[r²SCAN-D4//ωB97X-D3(BJ)] gas-phase dissociation InMe3(OH2) → InMe3 + H2O (remark: not checked against measurements): bond dissociation energy at 0 K = 0.42 eV
[r²SCAN+rVV10] Ca and Si co-doped wurtzite Al0.75Sc0.25N (4.17% and 4.17% of cation sites, respectively), stress-free, one quasi-random Al32Sc12Si2Ca2N48 cell: density = 3.355 g/cm³, effective polar phonon frequency (perpendicular to c) = 609 cm-1, effective polar phonon frequency (along c) = 502 cm-1
[LAK] interstitial O in a heterostructure of monoclinic HfO2(010) between TiN(001) electrodes carrying 7.5 extra O per square nanometre, in the electrode's outer plane at interface 1, 9.4×10¹³ per cm² (remark: one site in one model; the defect moves or rebonds away from this site; includes a wider rearrangement of the stack; only its sign was checked against measurements): shift of the electron barrier (positive if the effective work function rises) = -0.01 eV
[r²SCAN ΔSCF on r²SCAN+rVV10 geometries] bare NiAl(110), Ti atom (bonded to 4 I, and to Ni of the surface) of intact adsorbed TiI4, coverage 1.08 per nm² (remark: not checked against measurements; at best metastable, as a reacted form is lower; less sure for a transition metal in a compound): core-level Ti 2p3/2 binding-energy shift (relative to Ti bonded to 4 I in gaseous titanium tetraiodide, after adding the adsorbate-free surface's work function) = -3.63 eV, initial-state part of the Ti 2p3/2 shift (relative to Ti bonded to 4 I in gaseous titanium tetraiodide, after adding the adsorbate-free surface's work function) = -0.64 eV, final-state (screening) part of the Ti 2p3/2 shift (relative to Ti bonded to 4 I in gaseous titanium tetraiodide, after adding the adsorbate-free surface's work function) = -2.99 eV
[DFT-PBEsol] Pd_3 cluster on the clean GaN(10-10) surface, unreacted with the surface (remark: the same calculation in r2SCAN+rVV10 missed its lab check): energy of the heaped or upright form less the flat-lying form = 1.21 eV
[LAK on r²SCAN geometries] gallium-doped Si3Ge (P-4m2) containing 3.8×10²⁰ cm⁻³ of substitutional Ga_Si (1.04% of that sublattice), ordered alloy, periodic array of neutral dopants, site beside 2 Si and 2 Ge, at the undoped r2SCAN lattice, site symmetry mm2, no spin-orbit coupling (remark: not checked against measurements; another form is close in energy, and other methods may prefer it): shift of the valence band edge on doping (aligned at the host's cores) = 0.086 eV, spectral weight kept by the valence band edge = 93 %, share of the valence band edge on Ga = 3.5 %, shift of the conduction band edge on doping (aligned at the host's cores) = 0.029 eV, spectral weight kept by the conduction band edge = 99 %, share of the conduction band edge on Ga = 0.4 %
[r²SCAN-D4/SMD//B3LYP-D4] aqueous cleavage of the Si-Si bond of Si(SiH3)(PH2)(OH)-SiH3 (a cluster model of silicon with phosphorus) by HF2⁻, 3 further explicit waters, etchant at 1 mol/L, associative path (remark: this method missed its lab check; the change with temperature is unreliable): log10 of the Eyring rate per bond in s⁻¹ (80 °C, 1 mol/L of etchant) = 0.5
[r²SCAN on r²SCAN+rVV10 geometries] hydrogenated amorphous silicon carbide (SiC:H) with 42% H (modelled as Si40C44H60), reaction Si-H + HCl → Si-Cl + H2 of one molecule with one Si-H bond, at one 1.48 Å bond picked as typical, with the attacked Si bonded to H at 1.48, C at 1.85, C at 1.87 and C at 1.89 Å, and the leaving H to 1 Si (remark: barely checked against measurements; the glass is a bond-switching model; probably about 0.2 eV too low, to judge by coupled cluster on molecules): transition-state energy (relative to the free gas and the empty glass) = 2.00 eV, activation barrier (from the molecule's lowest state beside the bond) = 1.66 eV